Computed values

formula  space group  system  theory  remark  result
the aqueous equilibrium [Al(C2H5NO2)(OH)(H2O)4]²⁺ + C2H4NO2⁻ ⇌ [Al(C2H4NO2)2(H2O)2]⁺ + 3 H2O  -  ligand, in any protonation state: glycinate  LC-ωPBE-D3(BJ)/SMD//B3LYP-D4 with no outer waters  the same calculation in ωB97M-V/SMD missed its lab check; the method's mean absolute error on like measurements is 8.8 log units  log10 of the complex formation constant at 25 °C 20.3
bare Ru(0001) versus amorphous Ta2O5 with 4.7 OH per nm²  -  initial uptake of bis(ethylcyclopentadienyl)ruthenium after the inhibitor acetylacetone (enol) (100 Pa; a layer with a one-molecule gap in each cell wherever it stays), precursor at 10 Pa  transition-state theory on optB88-vdW//r²SCAN+rVV10 (no better than guessing on published processes)  r2SCAN+rVV10 missed its lab check on sticking probabilities; first steps on ideal surfaces, not a film's selectivity; one patch of a glass that a learned potential made; the limits are for a further step that takes 1 s or no time; the slab has a lower form; this approach missed its lab check on selectivity; uptake on Ru(0001) may be too high  lower bound on log10 of the ratio of uptake rates, Ru(0001) to Ta2O5, at 150 °C -0.1; upper limit of log10(R_Ru(0001)/R_Ta2O5) for uptake at 150 °C 18.4
bare Ru(0001)  -  tetrakis(dimethylamido)hafnium adsorbed on a full inhibitor layer of ethanethiol (bound by EtSH → C2H5S* + ½ H2; 6.3 per nm²), 1.57 nm² cell, gas at 10 Pa  transition-state theory on r²SCAN+rVV10  not checked against measurements; with estimated vibrations  log10 θeq of the intact molecule at 250 °C, neglecting reactions -9.5
acetylacetone (enol) adsorbed on hydroxylated monoclinic ZrO2(-111), with 4.5 bridging OH per nm²  -  coverage 0.75 per nm², reacted: split into C5H7O2 (on Zr) and H (on O), 1 O-H bond opened  rev-vdW-DF2//r²SCAN+rVV10  not checked against measurements; other products may be lower  E_ads for reactive adsorption from the gas phase (negative if exothermic) -1.48 eV
gas-phase dissociation InH2(NEtMe) → InH2 + NEtMe  -  -  CCSD(T)//ωB97X-D3(BJ)  not checked against measurements  bond dissociation energy at 0 K 2.80 eV
the gas-phase reaction W2O2F8 → 2 WOF4  -  -  PBE0-D3(BJ)  not checked against measurements  ΔH_diss at 298 K 44.9 kJ/mol; reaction entropy ΔS at T = 298 K and p = 1 bar 172 J/(mol K)
dissociation of adsorbed CH2NH2 into adsorbed CHNH2 and H on Rh(111)  -  -  rev-vdW-DF2  not checked against measurements  surface reaction energy ΔE, each adsorbate in its own cell -0.10 eV
the gas-phase oxidative addition CoCp(CO) + H2 → CoH2Cp(CO)  -  -  transition-state theory with Eckart tunneling on CCSD(T)//ωB97X-D3(BJ)  the same calculation in ωB97M-V missed its lab check on rates; a large T1 diagnostic; needs a change of spin, so may be far slower; overstated, as the saddle lies below the reactants; may be far slower at low pressure; a path in another spin may be far faster; its basis overbinds saddles with such heavy atoms, so the barrier is probably too low  log10 k (k in cm³ molecule⁻¹ s⁻¹, 100 °C, singlet path, high-pressure limit) -8.8; log10 k (k in cm³ molecule⁻¹ s⁻¹, 200 °C, singlet path, high-pressure limit) -8.8; log10 k (k in cm³ molecule⁻¹ s⁻¹, 300 °C, singlet path, high-pressure limit) -8.7; log10 k (k in cm³ molecule⁻¹ s⁻¹, 400 °C, singlet path, high-pressure limit) -8.7
bare CoSi2(111), ending in a Si-Co-Si trilayer  -  surface Co atom (bonded to 7 Si, and to Si of the adsorbate; 0.5 Å below the adsorbate-free surface's top heavy atom) beside reacted SiH3Cl (split into SiH3 (on Co and Si) and Cl (on Co and Si)), coverage 0.91 per nm²  PBEsol ΔSCF on r²SCAN+rVV10 geometries  its lab check passed, but had no case like this; its calibration, in a metal, may not carry over; other products may be lower  binding energy Eb of the cobalt 2p3/2 level with respect to the Fermi energy after calibration to one experimental line 778.86 eV
bare Cu(111) surface  -  reaction C2H3O2* + NH3 → AcOH + NH2* at a full inhibitor layer of acetic acid (bound by AcOH → C2H3O2* + ½ H2; 6.7 per nm²), simulation cell cross-section 1.48 nm²  r²SCAN+rVV10  other bonds change too  dTS(H–O) of the bond formed in the reaction 1.13 Å; dTS(N–H) of the bond cleaved in the reaction 1.38 Å; O-Cu interatomic distance at the TS geometry (shorter of two bonds broken in the reaction) 2.03 Å; longer of the two scissile O–Cu bond lengths in the TS geometry 3.60 Å; lower bound on ν_imag of the transition state 357 cm^-1; ZPE(TS) − ZPE(separated reactants) 0.02 eV
amorphous In-Ga-Zn oxide (In:Ga:Zn = 2:1:1)  -  In atom (neighbours O at 2.10, 2.14, 2.19 and 2.25 Å; H at 1.83 Å; nearest metal Ga at 3.17 Å; 1.83 Å from the defect) at an O vacancy holding one H (charge +1; as H on metal; the missing O was bonded to 2 In and 1 Ga; nearest metals In at 2.1 Å, In at 2.1 Å, Ga at 2.8 Å, Zn at 3.7 Å and Ga at 3.9 Å)  r2SCAN  not checked against measurements; a learned potential made the glass; includes a lasting rearrangement of the glass; without the cell's charged background, about 0.2 eV higher per unit of positive charge; with the core hole its sign may differ  In 1s binding energy shift in the initial-state approximation, relative to the In mean in the pristine film 0.52 eV; initial-state indium 1s core-electron binding energy minus that of the same atom without the defect 0.52 eV
cubic diamond (carbon)  -  iron in an interstitial position, charge state +1, 1 unpaired electron, free-carrier scattering neglected, defect concentration 1 × 10²⁰ cm⁻³  HSE06 (partly with r²SCAN force constants) + T-matrix and Boltzmann transport  the same calculation in r2SCAN missed its lab check on dopants that give free carriers; leaves out scattering by the defect's spin or reorientation; from a small supercell, whose images affect the defect strongly  lattice thermal conductivity κL at 200 K 638 W/mK; lattice thermal conductivity κL at 400 K 342 W/mK; lattice thermal conductivity κL at 600 K 316 W/mK
single Mo atom adsorbed on the Ti(0001) surface at a biaxial tensile strain of 1.5%  -  -  transition-state theory on r²SCAN+rVV10 with PBEsol's prefactor  not checked against measurements; functionals disagree on its spin; only a scale, as the barrier is under 3 kT  Γ_hop per path in the easiest direction at 25 °C 1e+11 s⁻¹; Γ_hop per path in the easiest direction at 100 °C 1.8e+11 s⁻¹; Γ_hop per path in the easiest direction at 250 °C 3.6e+11 s⁻¹; Γ_hop per path in the easiest direction at 400 °C 5.2e+11 s⁻¹
AlIn3As4  P-43m, no. 215  tantalum in an interstitial position, atomically ordered alloy, each species in equilibrium with its pure elemental phase  HSE06  a lower state may be missing; an unsure finite-size correction; a hybrid suits this metal reservoir poorly; not checked against measurements  formation energy (charge +5, Fermi level at VBM) 1.45 eV
vacancy-compensated Lu-doped Pca2₁ HfO2, Lu on 12.5% of cation sites and vacancies on 3.12% of O sites  -  zero stress, one Hf28Lu4O62 special quasirandom structure (SQS)  HSE06  -  one third of the trace of the static dielectric tensor at fixed strain 21.7; ε11^S (static, a = long axis) 18.6; static relative permittivity εr along the b axis at constant strain 21.8; ε33^S (static, polar axis c) 24.7
tantalum  Im-3m, no. 229  randomly distributed O interstitials, defect-to-lattice-site ratio 6.0:100, frozen ions, orientationally averaged  PBEsol + Kubo-Greenwood  not checked against measurements  residual resistivity ρ0 28.6 μΩ-cm; residual resistivity per unit defect concentration 4.8 μΩ cm per % of sites
shorted metal-ferroelectric-metal structure of Pca2_1 Hf0.5Zr0.5O2(001) with V-terminated VN(111) as top and bottom electrodes  -  8-cation-layer ordered-alloy film, NaCl-type VN coherently strained to it, single domain, atomically abrupt interfaces, cubic fluorite as the polarization reference  spin-polarized r²SCAN+rVV10 on geometries relaxed without spin  the same calculation in r2SCAN+rVV10 missed its lab check; includes any change in the interface's bonding  n-type SBH difference between polarization states (away from minus toward the electrode) -0.34 eV
a vacancy of N at the 180° domain wall on (21-30) in wurtzite AlN  -  an IDB* with a kink every 2½ cells, whose step moves those kinks, charge +3, one defect per 123 Å² of wall  PBEsol on r²SCAN+rVV10 geometries  not checked against measurements; uncorrected for its images' field, which can attract the wall  binding energy between defect and domain wall, Eb > 0 for attraction 0.499 eV; magnitude of the defect energy difference between the two domains 0.000 eV
Ge(100)-(2×1):H, one H per surface dimer atom  -  reaction Ge-H* + SiMe3(NMe2) → Ge-NMe2* + SiHMe3 (ligand's swap with surface hydrogen), periodic surface cell, 1.28 nm²  rev-vdW-DF2//r²SCAN+rVV10  not checked against measurements  Ea from the adsorbed state 1.48 eV; ETS relative to separated reactants 1.06 eV; Ea,rev (from adsorbed products) 1.00 eV; energetic span δE, max(Ej − Ei) with state j after state i, desorption included 1.48 eV
the gas-phase reaction GaCl2(NH2) → GaCl(NH2) + Cl  -  -  PBE0-D3(BJ)  not checked against measurements  bond dissociation energy at 298 K (as an enthalpy) 417.4 kJ/mol; reaction entropy ΔSr (298 K, 1 bar) 141 J/(mol K)
Ru (single atom) / free-standing pristine 1L 1H-WSe2  -  -  HSE06+rVV10 on r²SCAN+rVV10 geometries  not checked against measurements; assumes that the spin changes freely  barrier to cross the sheet from its landing position 1.77 eV
gadolinium-doped ZrO2, monoclinic P21/c polymorph, 18.8% cation-site substitution, 4.69% of O sites vacant as compensation  -  zero stress, one Zr26Gd6O61 special quasirandom structure (SQS)  LDA  not checked against measurements; the polar phase is strongly distorted; a more distorted form of the stress-free polar phase is lower  total energy relative to the ferroelectric orthorhombic phase (Pca21) 0.1 meV per formula unit
acetylacetone (enol) adsorbed on dried amorphous SiO2, with strained, exposed Si and 1.4 free OH per nm²  -  adsorbed without dissociation, 0.69/nm²  r²SCAN+rVV10  this method missed its lab check; one small patch, and a learned potential made the glass; the surface is metastable, as it has a lower form; at best metastable, as a reacted form is lower in r2SCAN+rVV10  electronic adsorption energy ΔE_ads, exothermic negative -1.80 eV
gaseous Mo(NMe2)4  -  -  PBE0-D3(BJ)  -  distance from the central Mo to the ligand N atom 1.934 Å; intrinsic atomic orbital partial charge on the central molybdenum 1.11 e; net Bader charge on the Mo center 1.90 e